Within r²SCAN, Sc5IrZn4 (P4/mmm) is found to have a ΔHf of -0.57 eV per atom.
a (10-10)-oriented Pt3Te2 surface (R32) (7.8-Å-thick slab) was studied in SCAN+rVV10, where its work function equals 4.75 eV.
a (010)-oriented Hf3RhCo2 surface (Cmmm) (13.4-Å-thick slab) was studied in r²SCAN, where its density of electronic states g(E) within roughly 0.2 eV on either side of the Fermi level equals 0.819 states/eV per atom.
Pt4Ni5 (C2/m) was studied in GGA-PBEsol, where its cell volume per atom equals 12.6 Å³ per atom.
A (101)-cut slab of NbIr (~9 Å thick, outermost Nb replaced by Ta) was studied in vdW-DF2, where its density of electronic states g(E) within roughly 0.2 eV on either side of the Fermi level equals 0.840 states/eV per atom.
a (010)-oriented SrFe2ZrO6 surface (Pmn21) (11.0-Å-thick slab) was studied in GGA-PBEsol (remark: not the ground state), where its γ_surf equals 0.85 J m⁻².
Within HSE06, a neutral vanadium antisite on the ruthenium site (site 1 of 2) in VWRu6 (P-6m2) (24-atom host supercell) is found to have a density of electronic states g(E) within roughly 0.4 eV on either side of the Fermi level of 0.732 states/eV per atom.
a (100)-oriented Zr6MoAg surface (C2/m) (4.7-Å-thick slab) was studied in r²SCAN, where its work function equals 3.82 eV.
Within SevenNet-l3i5 (machine-learned potential), a neutral selenium-site vacancy (V(Se)) (site 2 of 4) in TaSn2S2Se4 (P3m1) (36-atom simulation cell, with respect to the elemental phases) (remark: doubtful: it includes the strain energy of another functional's geometry) is found to have a formation energy E_f of 0.94 eV.
Within LDA, the (010) surface of MoAs2 (C2/m) (6.6 Å film) is found to have a density of electronic states g(E) within roughly 0.2 eV on either side of the Fermi level of 0.692 states/eV per atom.
Within GGA-PBEsol, a (100)-oriented GdZnAsO surface (P4/nmm) (3.9-Å-thick slab) is found to have a maximum local spin moment of 6.788 μB.
NbZnGa (P4/nmm) was studied in HSE06, where its density of electronic states g(E) within roughly 0.2 eV on either side of the Fermi level equals 0.172 states/eV per atom.